Computed values

Calculations on the reaction Zr(HCOO)3* + F* + HCOOH(g) → Zr(HCOO)4* + HF(g) at a top Zr atom (originally bonded to already come out onto the surface, 6.4 Å from its site, and has 6 F) on fluorinated m-ZrO2(-111) with 18.0 F/nm² (rebuilt surface structure, A_cell = 1.33 nm²) with r2SCAN+rVV10 (remark: not checked against measurements; includes a rearrangement of the surface; the surface has many rebuilt forms, and lower ones may exist; the surface is metastable, as it has a lower form) yield a ligand uptake energy (negative = exothermic) of 0.08 eV.
With ωB97M-V//r2SCAN+rVV10, we obtain for the reaction HfI3* + F* + SiI4(g) → HfI4* + SiFI3(g) at a top Hf atom (originally bonded to 6 F) on (100)-oriented HfF4 surface (in-plane supercell area: 1.52 nm2) (remark: not checked against measurements) a ligand uptake energy (negative = exothermic) of 0.73 eV.
Calculations on the reaction Al(C2H5)* + F* + C2H6(g) → Al(C2H5)2* + HF(g) at a top Al atom (originally bonded to 2 O and 2 F) on amorphous Al2O3 surface with an F coverage of 7.2 nm⁻² (in-plane supercell area: 1.11 nm2) with r2SCAN+rVV10 (remark: not checked against measurements; a state may be metastable; one patch of a glass that a learned potential made; the surface is metastable, as it has a lower form) yield a ligand uptake energy (negative = exothermic) of 2.49 eV.
With ωB97M-V//r2SCAN+rVV10, we obtain for the reaction Hf(py)* + pyridine(g) → Hf(py)2* (py = pyridine) at a top Hf atom (originally bonded to 4 O and 3 Cl) on chlorinated monoclinic HfO2(-111), with 9.2 Cl per nm² (1.31 nm² cell) (remark: not checked against measurements; a state may be metastable; crowded by its periodic images; includes the strain of a crowded layer; may include a rearrangement of the surface) a ligand uptake energy (negative = exothermic) of -0.99 eV.
Calculations on the reaction Zr* + F* + HI(g) → ZrI* + HF(g) at a top Zr atom (originally bonded to 6 F) on β-ZrF4 (100) surface (in-plane supercell area: 1.54 nm2) with r2SCAN+rVV10 (remark: not checked against measurements) yield a ligand uptake energy (negative = exothermic) of 0.37 eV.
Calculations on the reaction Ga* + F* + Sn(acac)2(g) → Ga(acac)* + SnF(acac)(g) at a top Ga atom (originally bonded to 5 F) on GaF3(01-12) at its fivefold site (in-plane supercell area: 2.01 nm2) with RPBE//r2SCAN+rVV10 (remark: not checked against measurements) yield a ligand uptake energy (negative = exothermic) of -0.74 eV.
With rev-vdW-DF2//r2SCAN+rVV10, we obtain for the reaction In(OCH3)* + CH3OH(g) → In(OCH3)2* + H* (on O) at a top In atom (originally bonded to 5 O) on (111)-oriented bixbyite In2O3 with a clean surface (in-plane supercell area: 1.78 nm2) (remark: not checked against measurements; a state may be metastable) a ligand uptake energy (negative = exothermic) of -1.57 eV.
Calculations on the reaction Hf* + F* + HNMe2(g) → Hf(NMe2)* + HF(g) at a top Hf atom (originally bonded to 6 F) on amorphous HfF4 (1.39 nm² cell) with ωB97M-V//r2SCAN+rVV10 (remark: not checked against measurements; one site of one small amorphous model) yield a ligand uptake energy (negative = exothermic) of 0.77 eV.
With HSE06-D3(BJ)//r2SCAN+rVV10, we obtain for the reaction Al(NMe2)2* + F* + HNMe2(g) → Al(NMe2)3* + HF(g) at a top Al atom (originally bonded to 4 F and 2 O) on amorphous AlOF (in a rebuilt form of the surface, 1.39 nm² cell) (remark: not checked against measurements; a state may be metastable; one site of one small amorphous model) a ligand uptake energy (negative = exothermic) of 2.98 eV.
With RPBE//r2SCAN+rVV10, we obtain for the reaction Co(OCH3)* + Cl* + CH3OH(g) → Co(OCH3)2* + HCl(g) at a top Co atom (originally bonded to 5 Cl) on (10-14)-oriented CoCl2 surface (in-plane supercell area: 1.49 nm2) (remark: not checked against measurements) a ligand uptake energy (negative = exothermic) of 0.47 eV.
With HSE06-D3(BJ)//r2SCAN+rVV10, we obtain for the reaction Al(acac)* + F* + Hacac(g) → Al(acac)2* + HF(g) at the added Al atom (originally bonded to 5 F) on α-AlF3(01-12) decorated with a single added AlF3 unit (in-plane supercell area: 1.92 nm2) (remark: not checked against measurements; a state may be metastable) a ligand uptake energy (negative = exothermic) of -0.76 eV.
Calculations on the reaction Zn(NMe2)* + F* + HNMe2(g) → Zn(NMe2)2* + HF(g) at a top Zn atom (originally bonded to 4 F and 1 O) on fluorinated wz-ZnO(10-10), 11.9 F nm⁻² (in-plane supercell area: 1.34 nm2) with RPBE//r2SCAN+rVV10 (remark: not checked against measurements; the last uptake includes an O atom's return to its site; the surface is metastable, as it has a lower form) yield a ligand uptake energy (negative = exothermic) of 0.45 eV.
Calculations on the reaction Sc(CH3)* + F* + Al(CH3)3(g) → Sc(CH3)2* + AlF(CH3)2(g) at a top Sc atom (originally bonded to 6 F) on ScF3(100) at its sixfold site (1.62 nm² cell) with HSE06-D3(BJ)//r2SCAN+rVV10 (remark: not checked against measurements) yield a ligand uptake energy (negative = exothermic) of 0.94 eV.
With HSE06-D3(BJ)//r2SCAN+rVV10, we obtain for the reaction Y(NH3)* + NH3(g) → Y(NH3)2* at a top Y atom (originally bonded to 8 F) on (010)-oriented YF3 surface (in-plane supercell area: 1.66 nm2) (remark: not checked against measurements; a state may be metastable) a ligand uptake energy (negative = exothermic) of 0.59 eV.
With HSE06-D3(BJ)//r2SCAN+rVV10, we obtain for the reaction Zn(NMe3)* + NMe3(g) → Zn(NMe3)2* at a top Zn atom (originally bonded to 4 Cl) on (100) face of ZnCl2 in the δ phase (in-plane supercell area: 1.82 nm2) (remark: not checked against measurements; a state may be metastable; includes a rearrangement of the surface) a ligand uptake energy (negative = exothermic) of -0.22 eV.
Calculations on the reaction InI2* + F* + HI(g) → InI3* + HF(g) at a top In atom (originally bonded to 6 F) on (01-12)-oriented InF3 surface (in-plane supercell area: 1.17 nm2) with RPBE//r2SCAN+rVV10 (remark: not checked against measurements; a state may be metastable) yield a ligand uptake energy (negative = exothermic) of 0.54 eV.
With HSE06-D3(BJ)//r2SCAN+rVV10, we obtain for the reaction Sn(PMe3)* + PMe3(g) → Sn(PMe3)2* at a top Sn atom (originally bonded to 6 F) on (001)-oriented SnF4 surface (in-plane supercell area: 1.65 nm2) (remark: not checked against measurements; a state may be metastable) a ligand uptake energy (negative = exothermic) of 0.10 eV.